Computed values

compound & space group & case & theory & result \\
\hline
Nb$_2$MoS$_4$Se$_2$ & - & 2D form & GFN1-xTB (tight binding) & density of states within about 0.2 eV of the Fermi level 1.029 states/eV per atom \\
ordered Cd$_{0.25}$Zn$_{0.75}$S & P$\bar{4}$3m, #215 & - & Stillinger-Weber (force field) & bulk modulus 85 GPa \\